DFT results

ScHfZrCo3Si3 [Pna2_1] by r2SCAN => shear modulus 94 GPa, Young's modulus 235 GPa
CuZn23O24 [C2/m] by r²SCANh => volume 9.6 Å³ per atom
HfSn2 [Fddd], (001) surface, slab: large by r2SCAN => adsorption energy of H by r2SCAN -0.52 eV, adsorption energy of N by r2SCAN -0.99 eV, adsorption energy of H less that of N by r2SCAN 0.47 eV
TlBiS2(0001) surface [P6_3/mmc] by r2SCAN => surface energy 0.18 J/m²
Sr3Y8CrF32 [P1] by r²SCAN0 (remark: the magnetic order is undecided) => largest atomic moment 3.20 μB, magnetisation 0.08 T
GaAlSb2 [P-4m2] by r²SCAN+rVV10 => density 4.90 g/cm³, energy above competing phases 2 meV/atom, cohesive energy 3.31 eV/atom
Tc23Ni6Pd15 [Pm] by r2SCAN => net moment 0.00 μB per atom
GdRh3 [R-3m] by r2SCAN => energy of formation -0.56 eV per atom
MgIn2HfSe4 [P2/m] by r²SCAN+rVV10 => net moment 0.00 μB per atom
Ti2Mo2GeC3(10-10) surface [P6_3/mmc] by r2SCAN => work function 3.87 eV
Al2Si2B2O5N2(PO4)(OH) [P1] by r2SCAN => calculated band gap 4.00 eV
Ni2Ge [P6_3/mmc] by r2SCAN => calculated band gap 0.00 eV
TiRhSi [Pnma] by r2SCAN => density 6.91 g/cm³, energy above competing phases -87 meV/atom, cohesive energy 5.96 eV/atom, states at Fermi level 0.84 per eV per atom
Li4MoO5(010) surface [P-1] by r²SCAN+U (remark: may be polar) => surface energy 0.95 J/m²
KMn2FeO6 [C2/m] by r²SCAN+U => shear modulus 36 GPa, Young's modulus 92 GPa
Ba4Sr5B6N12 [P-43m] by r2SCAN => volume 17.7 Å³ per atom